| formula | space group | case | functional | ionization energy [eV] |
|---|---|---|---|---|
| TlAuS2 (thallium gold sulfide) | Cmcm | (010) surface plane | r²SCAN | 4.39 |
| MnFeF5 | P21/c | (001) surface | r2SCAN+U | 6.71 |
| sodium metasilicate | Cmc21 | (100) surface plane | r²SCAN | 4.76 |
| H2Si2O3 | P321 | (0001) surface | r²SCAN | 7.90 |
| beta-lead(II) oxide | - | (100) surface plane | r2SCAN+rVV10 | 5.00 |
| Hg2SnS4 | P-42m | (001) surface | r2SCAN+rVV10 | 6.21 |
| pseudobrookite ferric titanate | - | (011) surface plane | r²SCAN | 5.91 |
| sapphire (alumina) | - | (0001) surface plane | r²SCAN | 6.63 |
| Ti2N2S | P63/mmc | (0001) surface plane | r²SCAN | 6.75 |
| orthorhombic FeGaO3 | Pna21 | (010) surface | r2SCAN+U | 6.80 |
| lithium manganese(III) oxide | I-42d | (101) surface plane | r²SCAN | 3.42 |
| LiBrF4 | P4/nmm | (001) surface | r²SCAN | 7.97 |
| tetradymite-type Sb2Te2Se | R-3m | (0001) surface | r2SCAN+D4 | 4.97 |
| LiBa2BiO (lithium barium bismuth oxide) | P4/mmm | (101) surface plane | r2SCAN+rVV10 | 2.45 |
| NaOH·H2O | C2/m | (021) surface | r2SCAN+rVV10 | 5.90 |
| AlGeTe | R-3m | (0001) surface | r2SCAN+rVV10 | 5.02 |
| TiSe5 (titanium selenide) | Cmcm | (010) surface plane | r2SCAN+rVV10 | 4.89 |
| magnesium tetraborate | P6122 | (0001) surface plane | r²SCAN | 8.08 |
| cristobalite-type phosphorus oxynitride | I212121 | (010) surface plane | r²SCAN | 8.71 |
| Ba3Tc2O7 (barium technetium oxide) | I4/mmm | (001) surface plane | r²SCAN | 2.02 |
| CrAg2CO2F6 | P-1 | (001) surface plane | r²SCAN | 6.94 |
| Fe3GaRh2O9 (iron gallium rhodium oxide) | P63/mcm | (0001) surface plane | r2SCAN+U | 5.93 |
| Mn4SiTe2 | I4/mmm | (001) surface | r2SCAN+rVV10 | 5.00 |
| La2MoO6 (lanthanum molybdenum oxide) | I-42m | (103) surface plane | r²SCAN | 6.65 |